Simulation summary

With r2SCAN+rVV10 and r2SCAN, we obtain for KAuS (Cmcm) a frequency of the strongest IR mode of 316 cm⁻¹, an IIR of the strongest band of 105 km/mol, a sum of infrared (IR) band intensities of 332 km/mol and a frequency of the highest polar LO mode of 349 cm⁻¹.
With r2SCAN+rVV10 and r2SCAN, we obtain for W3MoSe8 (P-6m2, hexagonal) a frequency of the strongest IR mode of 287 cm⁻¹, an IIR of the strongest band of 85.7 km/mol, a sum of infrared (IR) band intensities of 186 km/mol and a frequency of the highest polar LO mode of 355 cm⁻¹.
With r2SCAN+rVV10 and r2SCAN, we obtain for scandium thiophosphate (ScPS4) (P-1, triclinic) a frequency of the strongest IR mode of 599 cm⁻¹, an IIR of the strongest band of 464 km/mol, a sum of infrared (IR) band intensities of 2347 km/mol and a frequency of the highest polar LO mode of 628 cm⁻¹.
Calculations on chromium uranate (CrUO4) (Pbcn, orthorhombic) with r2SCAN+U and HSE06 yield a frequency of the strongest IR mode of 455 cm⁻¹, an IIR of the strongest band of 2001 km/mol, a sum of infrared (IR) band intensities of 7006 km/mol and a frequency of the highest polar LO mode of 732 cm⁻¹.